| Formula | Symmetry | Case | Functional | Distance between oxygen and its closest atom in the bulk, charge +2 [Å] | net charge on the oxygen atom from Löwdin population analysis, for the bulk defect with total charge +2 [e] |
|---|---|---|---|---|---|
| silicon carbide | P6₃mc | C-site O at the C-core 90° partial (Shockley type, basal plane), 4H polytype, Burgers vector 1/3⟨1-100⟩, line along ⟨11-20⟩, glide plane (0001), core structure: glide set, with the double-period reconstruction, one defect per 12.3 Å of line | DFT-r2SCAN | 2 | -0.68 |